{"compound": "Au2MgCa", "space_group": "R-3m, No. 166", "system": "(10-10) facet, thickness t = 9.4 Å", "method": "r2SCAN", "mean nearest-neighbor separation [Å]": 2.782, "vertical distance between the film's topmost and bottommost nuclei [Å]": 7.882, "minimum nearest-neighbour distance [Å]": 2.618}
{"compound": "Au2Pd8Te", "space_group": "C2/m, No. 12", "system": "(110) facet, thickness t = 7.8 Å", "method": "r2SCAN", "mean nearest-neighbor separation [Å]": 2.702, "vertical distance between the film's topmost and bottommost nuclei [Å]": 7.179, "minimum nearest-neighbour distance [Å]": 2.583}
{"compound": "rhodium diarsenide", "space_group": "P21/c, No. 14", "system": "(001) facet, thickness t = 11.2 Å", "method": "PBEsol", "mean nearest-neighbor separation [Å]": 2.393, "vertical distance between the film's topmost and bottommost nuclei [Å]": 9.241, "minimum nearest-neighbour distance [Å]": 2.348}
{"compound": "Ta3Nb4Rh", "system": "(110) film, about 9 Å thick, with Mo for the outermost Nb", "method": "PBEsol", "mean nearest-neighbor separation [Å]": 2.653, "vertical distance between the top and bottom atoms [Å]": 6.782, "distance from a substituent to the closest unsubstituted atom of the slab [Å]": 2.593}